DFT results

Formula & Case & Theory & Remark & ¹⁷O quadrupolar coupling constant C_Q [MHz] \\
\hline
amorphous In-Ga-Zn-O (In:Ga:Zn = 3:1:1) & O atom (bonded to 2 In and 1 Ga; 2.83 Å from the defect) at interstitial H (charge +1; as a hydroxyl; nearest metals In at 2.6 Å, In at 2.6 Å, In at 2.6 Å, Ga at 2.7 Å and In at 2.8 Å) & HSE06 on r²SCAN geometries & such values missed their lab check; a learned potential made the glass; includes a lasting rearrangement of the glass & 6.05 \\